First-principles data

With SevenNet-0+D3(BJ) (machine-learned potential), we obtain for YSe2 [P-1] (remark: doubtful: it relaxed to a cell whose proportions differ from the given one's by over 8%) a bulk elastic modulus of 56 GPa.